HSE predicts that BeAl<sub>2</sub>Te<sub>3</sub>Se (P1) (+3% uniaxial strain along [100], other dimensions held) has a calculated bandgap energy of 2.45 eV. Experimentally, unstrained TiS2 (P-3m1) has a band gap of 0.2 eV (approximate, degenerate semiconductor). HSE06+D3(BJ) gives TiS2 (P63mc) (+0.8% biaxial strain in the (0001) plane) a calculated bandgap energy of 0.66 eV. TASK gives WSnS4 (P-6m2) a calculated bandgap energy of 0.30 eV. HISS gives In4Sb3P (Cm) (-1% uniaxial strain along [001]) a calculated bandgap energy of 0.38 eV. GGA-PBEsol gives Na<sub>2</sub>SnTeO<sub>6</sub> (R3) a calculated bandgap energy of 2.61 eV. r²SCAN predicts that NbW2Mo (Fm-3m) has a calculated bandgap energy of 0.00 eV. AM05 predicts that magnetite (Fe3O4) (Fd-3m) (at 10 GPa) has a calculated bandgap energy of 0.00 eV. evGW@r2SCAN gives CsLi<sub>2</sub>Cl<sub>2</sub>I (P2<sub>1</sub>/m) a calculated bandgap energy of 8.08 eV. vdW-DF-cx predicts that rhombohedral CsIrS2 (R-3m) has a calculated bandgap energy of 1.18 eV. LAK predicts that TaIr (P4/mmm) (+1.5% uniaxial strain along [100]) has a calculated bandgap energy of 0.00 eV. In the lab, MgTiO3 (R-3) shows a band gap of 3.7 eV (298 K). SOGGA11-X predicts that LiNbO3-type magnesium titanium trioxide (R3c) has a calculated bandgap energy of 7.28 eV. HSE predicts that HgBe<sub>3</sub>S<sub>2</sub>Se<sub>2</sub> (Pmm2) (-0.8% biaxial strain in the (001) plane) has a calculated bandgap energy of 2.31 eV. HSE predicts that Rb<sub>2</sub>TeBr<sub>4</sub>I<sub>2</sub> (C2/m) has a calculated bandgap energy of 2.25 eV. GAM predicts that ordered Cs<sub>0.5</sub>Rb<sub>0.5</sub>O (C222<sub>1</sub>) has a calculated bandgap energy of 1.79 eV. HSE gives Au<sub>4</sub>AgIn (C2/m) (+0.8% uniaxial strain along [001]) a calculated bandgap energy of 0.00 eV. CAM-B3LYP gives RbScO2 (P63/mmc) (+1% uniaxial strain along [1-100]) a calculated bandgap energy of 8.23 eV. HSE12s gives WSbO<sub>4</sub> (Pnc2) a calculated bandgap energy of 0.00 eV. TM predicts that ZrTaMo2 (Fm-3m) (on the lattice of ZrTaNb2) has a calculated bandgap energy of 0.00 eV. HSE predicts that LaHf<sub>3</sub> (P-6m2) has a calculated bandgap energy of 0.00 eV. GGA-PBEsol predicts that Ti6CN5 (R32) has a calculated bandgap energy of 0.00 eV. HSE gives SbAlF6 (R-3) (on the lattice of IrAlF6) a calculated bandgap energy of 5.56 eV. GGA-PBEsol predicts that SrRhGe<sub>3</sub> (I4mm) (at 5 GPa) has a calculated bandgap energy of 0.00 eV. WC predicts that Rb2Ga2SiGe (Amm2) (remark: doubtful: the gap is so narrow that the bands may be crossed or inverted) has a calculated bandgap energy of 0.07 eV. DD-RSH-CAM predicts that In<sub>2</sub>Al<sub>2</sub>PAs<sub>3</sub> (P3m1) (+2.4% biaxial strain in the (10-10) plane, other dimensions held) has a calculated bandgap energy of 1.15 eV. r2SCAN+D3(BJ)-ATM gives ordered LuTe<sub>0.5</sub>S<sub>0.5</sub> (R3m) a calculated bandgap energy of 0.00 eV. LDA+U predicts that ScFeB<sub>2</sub>O<sub>6</sub> (R-3) (remark: not the ground state) has a calculated bandgap energy of 1.87 eV. HSE predicts that InAl<sub>2</sub>PSb<sub>2</sub> (Cm) has a calculated bandgap energy of 0.35 eV. HSE predicts that KNa2H3 (Immm) has a calculated bandgap energy of 4.04 eV. r2SCAN0 predicts that Ag<sub>2</sub>B<sub>2</sub>SeTe<sub>3</sub> (C2) (+1.5% biaxial strain in the (001) plane) has a calculated bandgap energy of 2.66 eV. DD-r2SCANH gives Rh<sub>4</sub>As<sub>4</sub>SeS<sub>3</sub> (R3) a calculated bandgap energy of 1.61 eV. WC gives MgMoN<sub>2</sub> (P6<sub>3</sub>/mmc) (+0.8% biaxial strain in the (11-20) plane) a calculated bandgap energy of 0.78 eV. mBJ predicts that In<sub>2</sub>GaAlSb<sub>3</sub>As (P1) (+2% biaxial strain in the (001) plane, other dimensions held) has a calculated bandgap energy of 0.52 eV.